DFT results

Compound & Symmetry & Functional & Bulk modulus B0 [GPa] \\
\hline
NbV5Sb2 & P-4m2 & DFT-r2SCAN & 183 \\
TaCoRuIr & Pmmm & DFT-r2SCAN & 270 \\
La5Ag4Al & P4/mmm & DFT-r2SCAN & 54 \\
ScNiRuGa & F-43m & DFT-r2SCAN & 167 \\
Fe8Co2Ni & C2/m & DFT-r2SCAN & 189 \\
Ir5Zn2GaB2 & P4/mbm & DFT-r2SCAN & 256 \\
GeSi & P-3m1 & DFT-r2SCAN & 84 \\
CaTm2S4 & Pnma & DFT-r2SCAN & 71 \\
Fe2HfSnO6 & P1 & r²SCAN+U & 187 \\
CuAsS2 & Pnma & r²SCAN+rVV10 & 46 \\
Mn4B2S6O25 & P-3 & r²SCAN+U & 56 \\
brannerite-type CdV2O6 & C2/m & DFT-r2SCAN & 84 \\